We ran HISS on InGa6P7 [R3m] (at 6 GPa) and found that its computed smallest direct gap is 2.516 eV.
When Tl2ZrCl4IBr [Cm] (+3% biaxial strain parallel to (001)) is calculated with r²SCAN, the volume is 33.2 Å³/atom.
When Mg3Mo2WRh6 [Cmmm] is calculated with r²SCAN, the density of states within about 0.4 eV of the Fermi level is 0.585 states/eV per atom, the highest zone-centre vibration of the computed cell is 337.5 cm⁻¹ and the energy of mixing from MgWRh2 and MgMoRh2 in the P4/mmm structure is -2.666 meV/atom.
We ran PET-OMAD-S (machine-learned potential) on ZrRhSi [Pnma] and found that its shear modulus (Hill average) is 79.81 GPa, its Young's modulus (Hill average) is 206.9 GPa, its Poisson's ratio (Hill average) is 0.296, its longitudinal speed of sound in a polycrystal is 5.925 km/s, its transverse speed of sound in a polycrystal is 3.190 km/s and its elastic Debye temperature is 423.6 K.
In experiments on unstrained CaO (Fm-3m), the density is 3.35 g/cm³ (theoretical density). When rock-salt burnt lime (uniaxially strained by -3% along [110]) is calculated with r²SCAN, the density is 3.406 g/cm³, the mean distance to the nearest neighbour is 2.379 Å, the shortest distance from Ca to its first shell of neighbours is 2.379 Å, the longest distance from Ca to its first shell of neighbours is 2.416 Å and the mean transverse strain is 0.670 %.
When BiSc3S2Te4 [R3m] is calculated with rVV10, the lowest optical phonon at the zone centre (negative if imaginary) is 17.84 cm⁻¹.
When SrHOBr [P6_3mc] is calculated with SevenNet-l3i5 (machine-learned potential), the formation energy is -2.05 eV/atom.
We ran HSE06 on LiScNiSi [F-43m] and found that its computed smallest direct gap is 1.391 eV.
We ran PBEsol on In2BNP2 [Cm] (remark: without LO-TO splitting) and found that its highest zone-center phonon frequency is 934 cm-1.
We ran PBEsol on Cd2Zn4TeSSe4 [P1] (remark: doubtful) and found that its mean electronic relative permittivity is 7.779 and its long-wavelength refractive index (mean over directions) is 2.789.
We ran LDA on TiPt2Cu [I4/mmm] and found that its formation energy is -0.78 eV/atom.
We ran SCAN+rVV10 on Tl7InS4 [P3m1] and found that its mean electron effective mass is 0.22 m_e.
We ran SOGGA on CaAl2Se4 [I-4] (remark: doubtful: it relaxed to a cell whose proportions differ from the given one's by over 8%) and found that its mean electron effective mass is 0.25 m_e.
When ZrTiP2O [C2/m] is calculated with HSE06, the density of states within about 0.2 eV of the Fermi level is 0.116 states/eV per atom.
When ordered Si0.5Ge0.125Sn0.375 [Cmm2] (+4.5% (001) biaxial strain, out-of-plane dimension fixed) is calculated with GFN1-xTB (tight binding) (remark: without LO-TO splitting), the highest zone-center phonon frequency is 363 cm-1.
When BiSb3O8 [C2] (+2% biaxial strain in the (001) plane) is calculated with B3LYP, the computed smallest direct gap is 4.115 eV.